We ran HISS on Bi2SrBaNa2 in No. 115 and found that its lowest q = 0 optical phonon frequency ν_opt (minus sign if imaginary) is 44.93 1/cm. When ZrTiGe2As2 in No. 99 is calculated with r²SCAN, the lowest q = 0 optical phonon frequency ν_opt (minus sign if imaginary) is 96.61 1/cm.